At the hybrid DFT (HSE06) level, intermetallic Ta2ZnAl (No. 139) shows a volume per atom of 16.4 Å³ per atom.
At the PET-OMat-S (machine-learned potential) level, yttrium nickel silicide (YNiSi2) (No. 166) shows a volume per atom of 16.5 Å³ per atom.